First-principles data

Formula	Case	Theory	Remark	Effective coordination number averaged over In sites	Mean distance from In to its bonded neighbours [Å]	Mean In Bader charge [e]	Shortest interatomic distance d(In–In) [Å]	Nearest oxygen vacancy–indium distance [Å]	Mean change in the vectors of bonds distant from the dopant sites [Å]
substrate-free ZrO$_{2}$ film 6 cation layers thick, cut parallel to the ($\bar{1}$11) plane of the monoclinic P21/c crystal	bare, doped with 2 In for Zr and 1 O vacancy per 44 Å² cell, dopants in the second cation layer	r²SCAN+rVV10	not checked against measurements; includes a move of the O vacancy to the surface	6.45	2.216	2.00	3.36	4.74	0.06